DFT (r2SCAN) run on Ni2FeGe (F-43m, cubic) finished: m(Fe) = 2.54 μ_B, m(Ge) = -0.04 μ_B
r²SCAN+rVV10 run on Cs3PaPu2Te6 (C2/m, monoclinic) finished: m(Pa) = 1.18 μ_B, m(Pu) = 5.23 μ_B
DFT (r2SCAN) run on YRh2Au (P4/mmm, tetragonal) finished: m(Y) = -0.04 μ_B, m(Rh) = 0.43 μ_B, m(Au) = 0.08 μ_B
DFT (r2SCAN) run on Mg16FeAl12 (R3m, rhombohedral) finished: m(Fe) = 2.73 μ_B